Computed values

| formula | space group | system | method | remark | result |
|---|---|---|---|---|---|
| HfTaGe2Si2 | C2 | on the lattice of TiTaGe2Si2 | rSCAN | - | D(E) averaged from about 0.2 eV below to about 0.2 eV above E<sub>F</sub> 0.217 states/eV per atom |
| Sc<sub>2</sub>CoSiP<sub>4</sub> | P-6m2 | - | TPSS | - | D(E) averaged from about 0.2 eV below to about 0.2 eV above E<sub>F</sub> 0.786 states/eV per atom |
| BiNb<sub>2</sub>SbS<sub>4</sub> | P-3m1 | (0001)-plane biaxial strain: +1%, cell clamped out of plane | PBEsol | doubtful | D(E) averaged from about 0.2 eV below to about 0.2 eV above E<sub>F</sub> 0.236 states/eV per atom |
| Ge3C | P3m1 | +1.6% biaxial strain in the (0001) plane | PBE | - | D(E) averaged from about 0.2 eV below to about 0.2 eV above E<sub>F</sub> 0.172 states/eV per atom; strain energy 4.858 meV/atom; average of the two in-plane principal stresses (tension taken as positive) 2.799 GPa |